Calculated properties

oxygen vacancy in amorphous In2O3, average over samples | DD-PBE0 (remark: a learned potential made the glass; not checked against measurements) | activation energy for long-range migration out of the deepest trap site, charge +2 1.15 eV
gas-phase dissociative electron attachment e⁻ + SbH2(iPr) → SbH2⁻ + iPr | PBE0-D3(BJ)//ωB97X-D3(BJ) (remark: not checked against measurements) | thermochemical onset at 0 K 0.74 eV
the gas-phase ion-pair formation e⁻ + BCl(OMe) → BCl⁻ + OCH3⁺ (rearranged) + e⁻ | PBE0-D3(BJ)//ωB97X-D3(BJ) (remark: not checked against measurements) | thermochemical onset at 0 K 11.52 eV
bare ruthenium(0001), inhibitor layer of methanesulfonic acid (bound by MeSO3H → CH3SO3* + ½ H2), grafting density 0.6 molecules/nm², 1.57 nm² simulation cell | r²SCAN+rVV10 | mean d(O-Ru) of the bonds to the surface 2.20 angstrom | average total Bader charge of the largest chemisorbed fragment of a molecule -0.65 e | μ_cell(inhibited) − μ_cell(uninhibited), positive for the positive end outward 0.68 e Å
monoclinic ZrO2, As(Zr), charge -2, spin 1/2, about C1 symmetry, nucleus: O with 3 Zr at 2.05 to 2.16 Å, 2.91 Å from the atom with the most spin | r²SCAN on HSE06 geometries (remark: this charge is never the stable one; in a test radical the isotropic part was over 25% off the all-electron value) | Fermi contact hyperfine coupling a_iso of ¹⁷O -11.7 MHz | ¹⁷O dipolar hyperfine coupling T (A∥ = a_iso + 2T) -1.11 MHz
amorphous Al2O3 between TiN(001) electrodes with 5.2 more O per nm², O atom (bonded to 1 Ti at 1.79 Å and 2 Al at 1.93 to 1.97 Å; 3.0 Å from the defect's centre; 1.9 Å into the amorphous Al2O3 from the electrode's outer plane) at O on N's site (in the electrode's outer plane) in a stack | r²SCAN ΔSCF (remark: atoms' shifts narrowly missed their lab check; one small model of the interface; the stack has a lower, rebuilt form; the shift's zero is unsure by a few tenths of an eV) | O 1s core-level shift relative to the mean binding energy 3 to 5.5 Å from the metal in defect-free amorphous Al2O3 -0.69 eV
alpha-cristobalite SiO2 (101) surface, single silanol coverage 4.9 /nm², reaction O-SiH2(NHtBu)* + NH3 → O-SiH2(NH2)* + tBuNH2 (co-reactant's ligand exchange; following O-H* + SiH2(NHtBu)2 → O-SiH2(NHtBu)* + tBuNH2; the grafted Si is bonded to one O of the surface), 1.63 nm² surface cell | transition-state theory on RPBE//r²SCAN+rVV10 (remark: r2SCAN+rVV10 missed its lab check on barriers; a higher saddle may lie on the way; a lower path may exist; the products lie above the transition state) | log10 of the rate constant in s⁻¹ from the adsorbed state at 300 °C 1.1 | log10 of the rate constant in s⁻¹ from the adsorbed state at 400 °C 2.6
clean (110) surface of molybdenum, surface Mo atom (bonded to H and 10 Mo, and to Si of the adsorbate; level with the adsorbate-free surface's top heavy atom) beside reacted Si(nPr)(OMe)3 (split into C5H13O2Si (on Mo) and CH3O (on Mo)), 0.65 nm⁻² coverage | r²SCAN+rVV10 (remark: other products may be lower) | bond distance R(Mo–H) 2.12 angstrom | smallest bond length d(Mo–Mo) 2.62 angstrom | longest Mo–Mo bond length 3.23 angstrom | Mo(surface)-Si(adsorbate) bond distance 2.75 angstrom